{"formula": "ordered Cs₁.₅Li₁.₅Sb", "sg": "#166", "xc": "LDA", "remark": "doubtful", "orientationally averaged effective hole mass (harmonic average) [m₀]": 1.309}
{"formula": "MgZrIrIn", "sg": "#216", "xc": "BLYP", "atomic volume [Å³/atom]": 19.1}